Computed values

Ta₃Nb₂Ru (Imma, orthorhombic) | DFT-r2SCAN | K_0: 215 GPa
MgFe₇Co₂₄ (Pm-3m, cubic) | DFT-r2SCAN | K_0: 189 GPa
Ti₅N₂ (C2/c, monoclinic) | DFT (LDA) | K_0: 194 GPa
Mo₃Cr₃C (Fd-3m, cubic) | DFT-PBEsol | K_0: 298 GPa
FeO (I4/mmm) | r2SCAN+U | K_0: 160 GPa [experiment: FeO (Fm-3m): bulk modulus 146 GPa (298 K, isothermal, Birch-Murnaghan fit, static compression)]
CaLaFeWO6 (P1) | r2SCAN+U | K_0: 152 GPa
AlC4N2H4Br3 (C2/c) | r2SCAN+D4 | K_0: 14 GPa
NaIrO₃ (Cmcm, orthorhombic) | DFT-PBEsol | K_0: 105 GPa
rock-salt NaF (Fm-3m) | r2SCAN+rVV10 | K_0: 57 GPa [experiment: bulk modulus 48.5 GPa (single crystal, 300 K, from measured single-crystal elastic constants)]
TiBi₂ (I4/mcm, tetragonal) | DFT-r2SCAN | K_0: 72 GPa
Ca2CuGa (P21/m) | r2SCAN+rVV10 | K_0: 41 GPa
Mn₂FeAl₃ (P4/mmm, tetragonal) | DFT-r2SCAN | K_0: 119 GPa
CaPt₄Si₂ (P4₂/mnm, tetragonal) | DFT-r2SCAN | K_0: 183 GPa
BiVO4 (Pbcn) | r2SCAN+rVV10 | K_0: 100 GPa [experiment: BiVO4 (C2/c): bulk modulus 150 GPa]
Zn2GeSe4 (I-42m) | DFT-r2SCAN | K_0: 41 GPa
CuFe2V3O12 (P-1) | r2SCAN+U | K_0: 102 GPa
NbMo (Cmmm) | DFT-r2SCAN | K_0: 225 GPa
TiMn₈Ni₉Al₁₈ (C2/m, monoclinic) | DFT-r2SCAN | K_0: 123 GPa
V₃GaN (Cmcm, orthorhombic) | DFT-r2SCAN | K_0: 155 GPa
Sc2SiSe (I41/amd) | DFT-r2SCAN | K_0: 82 GPa
WB₂₆N₂₇ (Cm, monoclinic) | r2SCAN+rVV10 | K_0: 138 GPa
Li₃MnO₃ (P4₂/mnm, tetragonal) | DFT-r2SCAN | K_0: 87 GPa
Zr₆N₅ (C2/m, monoclinic) | DFT-r2SCAN | K_0: 231 GPa
MoCd₈Zn₇Si₁₆P₃₂ (I-4, tetragonal) | DFT-r2SCAN | K_0: 88 GPa
K₂PbIn₂O₆ (Cmcm, orthorhombic) | DFT-r2SCAN | K_0: 76 GPa
Nb2S3 (P21/m) | r2SCAN+rVV10 | K_0: 94 GPa
Sc5S2 (C2/c) | DFT-r2SCAN | K_0: 76 GPa
GdBiV₂O₈ (I-4m2, tetragonal) | r2SCAN+U | K_0: 129 GPa
Li₂CaGeO₄ (I-42m, tetragonal) | r2SCAN+rVV10 | K_0: 98 GPa
Fe₇PdSe₁₆ (R-3, rhombohedral) | DFT-r2SCAN | K_0: 108 GPa
RbAgSn₃ (I4mm, tetragonal) | r2SCAN+rVV10 | K_0: 43 GPa
Tl₄SnTe₃ (I4/mcm, tetragonal) | r2SCAN+rVV10 | K_0: 34 GPa